Simulation summary

At the DD-RSH-CAM level, Au on Mg's site in Mg3CdTe4 (space group P-43m) (an ordered alloy) (remark: this method missed its lab check on levels) shows a no-phonon line energy for electron trapping by the defect in charge state 0 of 2.35 eV, a d$_{FC}$ (electron capture, initial charge state 0) of 0.26 eV, an average vibrational quantum for electron capture by a centre of charge 0 of 20 meV, a lower-bound Huang-Rhys factor for capture of an electron by the defect with charge 0 of 12.7, a classical barrier for electron capture by multiphonon emission at a center of charge 0 of 4.20 eV and an emission peak energy for radiative electron capture in charge state 0 of 2.09 eV.

According to r2SCAN+rVV10 with HSE06 band edges + a polaron self-interaction correction, substitutional rhenium on the zinc site in tetragonal ordered Mg$_{0.5}$Zn$_{0.5}$Se (space group P$\bar{4}$m2, no. 115) (ordered phase of the alloy) has a ZPL (h⁺ capture at q = 0) of 1.96 eV, a Franck–Condon shift for hole capture at charge 0 of 0.33 eV, an average phonon energy for hole capture in charge state 0 of 26 meV, a lower bound to the Huang-Rhys S factor for hole capture at a centre in charge state 0 of 12.6, a classical barrier height E$_b$ for nonradiative h⁺ capture at q = 0 of 2.00 eV and a luminescence band width at 300 K for capture of a hole by the defect with charge 0 of 0.32 eV.

At the r2SCAN with HSE06 band edges level, substitutional chromium on the boron site in monoclinic Al$_7$BN$_8$ (space group Cm, no. 8) (ordered phase of the alloy) (remark: this method missed its lab check on levels) shows a no-phonon line energy for electron trapping by the defect in charge state +1 of 2.71 eV, a d$_{FC}$ (electron capture, initial charge state +1) of 0.82 eV, an average vibrational quantum for electron capture by a centre of charge +1 of 88 meV, a lower-bound Huang-Rhys factor for capture of an electron by the defect with charge +1 of 9.3, a classical barrier for electron capture by multiphonon emission at a center of charge +1 of 1.09 eV and an emission bandwidth at 300 K for electron capture by a center of charge +1 of 0.65 eV.

According to DD-RSH-CAM, an interstitial tungsten atom in luzonite Ga$_{0.75}$Al$_{0.25}$As (ordered phase of the alloy) (remark: a lower state may be missing; this method missed its lab check on levels) has a ZPL (h⁺ capture at q = 0) of 0.98 eV, a Franck–Condon shift for hole capture at charge 0 of 0.14 eV, an average phonon energy for hole capture in charge state 0 of 28 meV, a lower bound to the Huang-Rhys S factor for hole capture at a centre in charge state 0 of 5.0, a classical barrier height E$_b$ for nonradiative h⁺ capture at q = 0 of 1.24 eV and a luminescence peak if a centre of charge 0 captures a hole radiatively of 0.84 eV.

At the HSE level, substitutional strontium on the aluminum site in cubic ordered Ga$_{0.875}$Al$_{0.125}$As (space group F$\bar{4}$3m, no. 216) (ordered phase of the alloy) (remark: may be too deep; not checked against measurements) shows a no-phonon line energy for electron trapping by the defect in charge state 0 of 1.06 eV, a d$_{FC}$ (electron capture, initial charge state 0) of 0.23 eV, an average vibrational quantum for electron capture by a centre of charge 0 of 17 meV, a lower-bound Huang-Rhys factor for capture of an electron by the defect with charge 0 of 13.4, a classical barrier for electron capture by multiphonon emission at a center of charge 0 of 0.73 eV and an emission peak energy for radiative electron capture in charge state 0 of 0.82 eV.

At the r2SCAN with HSE06 band edges level, Re on Nb's site in B-Nb2O5 (space group C2/c) shows a ZPL (h⁺ capture at q = +1) of 2.65 eV, a Franck–Condon shift for hole capture at charge +1 of 0.78 eV, an average phonon energy for hole capture in charge state +1 of 82 meV, a lower bound to the Huang-Rhys S factor for hole capture at a centre in charge state +1 of 9.4, a classical barrier height E$_b$ for nonradiative h⁺ capture at q = +1 of 1.13 eV and a luminescence band width at 300 K for capture of a hole by the defect with charge +1 of 0.62 eV.

At the r2SCAN+rVV10 with HSE06 band edges level, an interstitial ruthenium atom in zincblende cadmium(II) telluride (remark: a lower state may be missing) shows a ZPL (h⁺ capture at q = 0) of 1.11 eV, a Franck–Condon shift for hole capture at charge 0 of 0.33 eV and a luminescence band width at 300 K for capture of a hole by the defect with charge 0 of 0.31 eV.

According to HSE, substitutional tantalum on the germanium site in triclinic ordered GeSe$_{0.25}$S$_{0.75}$ (space group P$\bar{1}$, no. 2) (ordered alloy, Wyckoff position 2i, coordinated by 3 S at an average distance of 2.44 Å) has a no-phonon line energy for electron trapping by the defect in charge state +1 of 0.89 eV, a d$_{FC}$ (electron capture, initial charge state +1) of 0.22 eV, an average vibrational quantum for electron capture by a centre of charge +1 of 26 meV, a lower-bound Huang-Rhys factor for capture of an electron by the defect with charge +1 of 8.5, a classical barrier for electron capture by multiphonon emission at a center of charge +1 of 0.53 eV and an emission peak energy for radiative electron capture in charge state +1 of 0.68 eV.

According to HSE, substitutional niobium on the arsenic site in monoclinic As$_2$Se$_3$ (arsenic(III) selenide) (space group C2/m, no. 12) (4i lattice site, nearest-neighbour shell of 6 Se atoms, mean separation 2.68 Å) (remark: a charge may not be stable; this method missed its lab check on levels) has a ZPL (h⁺ capture at q = +1) of 0.61 eV, a Franck–Condon shift for hole capture at charge +1 of 0.28 eV, an average phonon energy for hole capture in charge state +1 of 17 meV, a lower bound to the Huang-Rhys S factor for hole capture at a centre in charge state +1 of 16.9, a classical barrier height E$_b$ for nonradiative h⁺ capture at q = +1 of 0.10 eV and a luminescence peak if a centre of charge +1 captures a hole radiatively of 0.33 eV.

According to DD-RSH-CAM, Ti on Al's site in Al4Sb3As (space group P-43m) (an ordered alloy) (remark: this method missed its lab check on levels) has a ZPL (h⁺ capture at q = -1) of 0.93 eV, a Franck–Condon shift for hole capture at charge -1 of 0.12 eV, an average phonon energy for hole capture in charge state -1 of 29 meV, a lower bound to the Huang-Rhys S factor for hole capture at a centre in charge state -1 of 4.0, a classical barrier height E$_b$ for nonradiative h⁺ capture at q = -1 of 1.41 eV and a luminescence peak if a centre of charge -1 captures a hole radiatively of 0.81 eV.

According to HSE, substitutional rhodium on the zirconium site in zircon (ZrSiO$_4$) has a no-phonon line energy for electron trapping by the defect in charge state 0 of 4.77 eV, a d$_{FC}$ (electron capture, initial charge state 0) of 0.87 eV, an average vibrational quantum for electron capture by a centre of charge 0 of 97 meV, a lower-bound Huang-Rhys factor for capture of an electron by the defect with charge 0 of 9.0, a classical barrier for electron capture by multiphonon emission at a center of charge 0 of 4.37 eV and an emission peak energy for radiative electron capture in charge state 0 of 3.90 eV.

At the r2SCAN with HSE06 band edges level, substitutional iron on the lead site in rhombohedral ordered PbZr$_{0.5}$Ti$_{0.5}$O$_3$ (space group R3m, no. 160) (site 3a, first coordination shell 9 × O, average site–O distance 2.77 Å) (remark: a lower state may be missing; this method missed its lab check on levels) shows a ZPL (h⁺ capture at q = 0) of 2.01 eV, a Franck–Condon shift for hole capture at charge 0 of 1.21 eV, an average phonon energy for hole capture in charge state 0 of 56 meV, a lower bound to the Huang-Rhys S factor for hole capture at a centre in charge state 0 of 21.4, a classical barrier height E$_b$ for nonradiative h⁺ capture at q = 0 of 0.13 eV and a luminescence band width at 300 K for capture of a hole by the defect with charge 0 of 0.69 eV.

At the DD-RSH-CAM level, substitutional tantalum on the zinc site in cubic ordered Mg$_{0.125}$Zn$_{0.875}$Se (space group F$\bar{4}$3m, no. 216) (alloy with ordered site occupancy, 4b crystallographic site with 4 adjacent selenium atoms, 2.47 Å away on average) shows a no-phonon line energy for electron trapping by the defect in charge state +2 of 2.07 eV, a d$_{FC}$ (electron capture, initial charge state +2) of 0.30 eV, an average vibrational quantum for electron capture by a centre of charge +2 of 25 meV, a lower-bound Huang-Rhys factor for capture of an electron by the defect with charge +2 of 11.9, a classical barrier for electron capture by multiphonon emission at a center of charge +2 of 2.60 eV and an emission peak energy for radiative electron capture in charge state +2 of 1.77 eV.

According to r2SCAN with HSE06 band edges, Bi on B's site in cubic BAs (space group F-43m) has a ZPL (h⁺ capture at q = 0) of 1.13 eV.

According to HSE, substitutional gold on the yttrium site in yttrium aluminum garnet (Y$_3$Al$_5$O$_{12}$) has a ZPL (h⁺ capture at q = -2) of 3.58 eV, a Franck–Condon shift for hole capture at charge -2 of 1.25 eV, an average phonon energy for hole capture in charge state -2 of 54 meV, a lower bound to the Huang-Rhys S factor for hole capture at a centre in charge state -2 of 23.0, a classical barrier height E$_b$ for nonradiative h⁺ capture at q = -2 of 1.09 eV and a luminescence peak if a centre of charge -2 captures a hole radiatively of 2.33 eV.

According to r2SCAN with HSE06 band edges, substitutional iridium on the indium site in cubic ordered In$_{0.25}$Al$_{0.75}$P (space group P$\bar{4}$3m, no. 215) (ordered phase of the alloy) has a no-phonon line energy for electron trapping by the defect in charge state +1 of 1.34 eV, a d$_{FC}$ (electron capture, initial charge state +1) of 0.22 eV, an average vibrational quantum for electron capture by a centre of charge +1 of 38 meV, a lower-bound Huang-Rhys factor for capture of an electron by the defect with charge +1 of 5.8, a classical barrier for electron capture by multiphonon emission at a center of charge +1 of 1.44 eV and an emission bandwidth at 300 K for electron capture by a center of charge +1 of 0.27 eV.